1. surface reaction HCOOH_ads → CHOH_ads + O_ads on Mo(110) with 6.2 × 10¹⁴ cm⁻² of preadsorbed O, in-plane cell area 1.12 nm²: r2SCAN+rVV10//rev-vdW-DF2 (remark: the same calculation in rev-vdW-DF2 missed its lab check on clean surfaces' barriers; the layer rearranges into a higher form than its reference, and a lower one may exist; the barrier may be too high, as the path starts above the reactants' lowest state) activation barrier from the adsorbed reactant 0.39 eV
2. Mo(NH₃)F₃* → Mo(NH₂)(HF)F₂* on the Mo/N-terminated β-Mo₂N(001) surface: RPBE//rev-vdW-DF2 activation barrier from the adsorbed reactant 1.15 eV
3. elementary step SiHCl* → SiH* + Cl* at the Ni/Si-terminated (111) surface of NiSi: RPBE//rev-vdW-DF2 activation barrier from the adsorbed reactant 0.48 eV
4. the reaction RhCl(CO)2* → RhCl(CO)* + CO* on Rh(111) precovered with 3.0 Cl per nm², 1.01 nm² cell: rev-vdW-DF2 (remark: this method missed its lab check on clean surfaces' barriers) activation barrier from the adsorbed reactant 0.12 eV, reverse activation barrier from the separately adsorbed products 0.62 eV, energy of the transition state relative to the gas-phase reactant -3.33 eV, energy of the transition state less that on the clean surface, both relative to the gas -0.04 eV
5. reaction CH3C(CH2)C(CH3)CH3* → dmbd* + H* on Ru(10-11), dmbd: 2,3-dimethylbutadiene: r2SCAN+rVV10//rev-vdW-DF2 (remark: the same calculation in rev-vdW-DF2 missed its lab check) activation barrier from the adsorbed reactant 0.10 eV
6. Ir(cyclo-C(CHCH₃)CHCHCHCH)(CO)₂* → Ir(CO)₂* + cyclo-C(CHCH₃)CHCHCHCH* on Ir(111): r2SCAN+rVV10//rev-vdW-DF2 (remark: the same calculation in rev-vdW-DF2 missed its lab check) activation barrier from the adsorbed reactant 0.68 eV
7. reaction Al(CH3CH(CH2)CH3)I2* → AlI2* + CH3CH(CH2)CH3* on Al-terminated θ-CuAl2(001): RPBE//rev-vdW-DF2 activation barrier from the adsorbed reactant 1.01 eV, energy of the transition state relative to the gas-phase reactant 0.06 eV
8. splitting of surface-bound CH₃NH into surface-bound CH₂NH and one hydrogen adatom on the silicon/titanium-terminated (131) face of C54 TiSi₂ (a-axis shortest, c-axis longest): optB88-vdW//rev-vdW-DF2 (remark: the same calculation in rev-vdW-DF2 missed its lab check; the barrier may be too low, as DFT didn't follow the whole path) activation barrier from the adsorbed reactant 1.05 eV
9. C₂H₂* → CHC* + H* on the Si-terminated (101̄1) surface of hexagonal MoSi₂: rev-vdW-DF2 (remark: this method missed its lab check) activation barrier from the adsorbed reactant 1.43 eV, energy of the transition state relative to the gas-phase reactant -1.31 eV
10. breakdown of the cyclopentadienyl complex Al(CH₃CH(CH₂)CH₃)2(Cp) into Al(CH₃CH(CH₂)CH₃)(Cp) and CH₃CH(CH₂)CH₃ (all adsorbed) on the aluminum/iridium-terminated (110) face of IrAl: rev-vdW-DF2 (remark: this method missed its lab check) activation barrier from the adsorbed reactant 0.44 eV, energy of the transition state relative to the gas-phase reactant -2.84 eV
11. formation of Al(CH₃CH(CH₂)CH₃)3* and Cl* from Al(CH₃CH(CH₂)CH₃)3Cl* on the Al₃Ta(110) slab terminated by Al atoms: rev-vdW-DF2 (remark: this method missed its lab check) activation barrier from the adsorbed reactant 0.48 eV
12. reaction Al(CH2CHCH2)(N(CH3)2)* → Al(N(CH3)2)* + CH2CHCH2* on Al/Co-terminated CoAl(110): RPBE//rev-vdW-DF2 (remark: the top lies below the separated reactants or products) activation barrier from the adsorbed reactant -0.01 eV
13. reaction Si3H8* → SiH3SiH2SiH2* + H* on Si-terminated ZrSi2(021) (axes c < a < b): r2SCAN+rVV10//rev-vdW-DF2 (remark: the same calculation in rev-vdW-DF2 missed its lab check; a pose with a barely broken bond is lower) activation barrier from the adsorbed reactant 0.17 eV
14. SiCl₂N(CH₃)₂_ad → SiClN(CH₃)₂_ad + Cl_ad on δ-Ni₂Si (100) (Ni-terminated, axes b < a < c): r2SCAN+rVV10//rev-vdW-DF2 (remark: the same calculation in rev-vdW-DF2 missed its lab check) activation barrier from the adsorbed reactant 0.12 eV